Simulation summary

Crystal, Case, Theory, Remark, Result
hydroxylated monoclinic ZrO2(-111) surface (4.5 bridging OH/nm²), "surface Zr atom (bonded to 6 O, and to O of the adsorbate; 1.6 Å below the adsorbate-free surface's top heavy atom) beside intact adsorbed CO2, θ = 0.75 nm⁻²", PBEsol ΔSCF on r²SCAN+rVV10 geometries, "its lab check passed, but had no case like this; its calibration, in a metal, may not carry over; a bond of the surface opens; less sure for a transition metal in a compound", "core-level Zr 3d5/2 binding energy (from the vacuum level of the adsorbate-free surface, calibrated to one measured line) 185.86 eV"
"clean, distorted cubic TaN(100) surface", "Zr atom (bonded to 4 N, and to N of the surface) of intact adsorbed Zr(NEtMe)4, θ = 0.65 nm⁻²", r²SCAN ΔSCF on r²SCAN+rVV10 geometries, "its lab check passed, but had no case like this; the thin slab distorts; the surface is metastable, as it has a lower form; the slab is probably too thin, so it may be 0.4 eV off; its calibration, in a metal, may not carry over; less sure for a transition metal in a compound", "core-level Zr 3d5/2 binding energy (from the Fermi level, calibrated to one measured line) 180.53 eV"
α-cristobalite SiO2(101) with 4.9 Q³ silanols/nm², "Zr atom (in C9H17N2O3Zr; bonded to 2 N and 3 C, and to O of the surface) of the adsorbed product of the step O-Zr(C5H5)(NMe2)2* + O3 → O-Zr(NMe2)2(C5H5O3)* (earlier: ZrCp(NMe2)3 binds at O-H and loses NMe2 as HNMe2), θ = 0.61 nm⁻²", PBEsol ΔSCF on r²SCAN+rVV10 geometries, "its lab check passed, but had no case like this; its calibration, in a metal, may not carry over; the product may have lower forms; less sure for a transition metal in a compound", "core-level Zr 3d5/2 binding energy (from the vacuum level of the adsorbate-free surface, calibrated to one measured line) 185.85 eV"